thallium monofluoride-I (No. 129) / r2SCAN+rVV10 / formation energy from the elements: -1.9 eV atom⁻¹ [observed: TlF (Pbcm): formation enthalpy = -324.7 kJ/mol (298 K)]
Al3NiLi2 (No. 156) / PBE / formation energy from the elements: -0.3 eV atom⁻¹
Ti2Cr2CN3 (No. 139) / r2SCAN / formation energy from the elements: -1.2 eV atom⁻¹
BeH2S2 (Fdd2) / r2SCAN / formation energy from the elements: -0.6 eV atom⁻¹
Mg3CuAl5 (P-3m1) / r2SCAN / formation energy from the elements: -0.1 eV atom⁻¹
Bi2SrLiBr (No. 139) / r2SCAN / formation energy from the elements: -1.1 eV atom⁻¹
cesium nonachlorodibismuthate (No. 164) / r2SCAN+rVV10 / formation energy from the elements: -1.8 eV atom⁻¹
Ge7Sb2Se10 (R-3m) / r2SCAN+rVV10 / formation energy from the elements: -0.2 eV atom⁻¹